DFT results

Within HSE06-D3//r2SCAN+rVV10, HfCp2Cl2 adsorbed on amorphous Al2O3 with 7.2 OH per nm² (non-dissociative adsorption, θ = 0.90 nm⁻²) (remark: not checked against measurements; one small patch, and a learned potential made the glass; the surface is metastable, as it has a lower form) is found to have an E_ad (negative values indicate attraction to the surface) of -1.53 eV.
Within optB88-vdW on rev-vdW-DF2 geometries, an ordered monolayer of the phosphonic acid C12H27O3P (R-PO(OH)2 → RPO3H* + ½ H2, R = dodecyl) on bare Co(0001) substrate (4.76 molecules/nm², 1 per cell) (remark: not checked against measurements; uncertain by about 0.2 μB) is found to have an adsorbate-induced shift in the spin moment of the FM slab of 0.0 μB per molecule.